Simulation summary

Formula; System; Theory; Remark; Isotropic ¹¹⁵In hyperfine coupling a [MHz]; Axial ¹¹⁵In hyperfine coupling b (A∥ = a + 2b) [MHz]
bixbyite In2O3; Mo-O pair (Mo_In–O_i), charge 0, spin 1/2, on the In site with 6 O at a mean 2.19 Å, about C1 symmetry, nucleus: In with 6 O at 2.12 to 2.22 Å, 3.66 Å from the atom with the most spin; HSE06; "rough, as it's sensitive to the k-mesh; the isotropic part lacks core polarization"; 39.9; 2.11
zinc-blende InP; Mn dopant on an In site (Mn_In), charge -1, spin 5/2, about Td symmetry, nucleus: In with 4 P at 2.54 to 2.57 Å, 4.14 Å from the atom with the most spin, mean of 12 alike; HSE06; the isotropic part lacks core polarization; 19.5; 0.78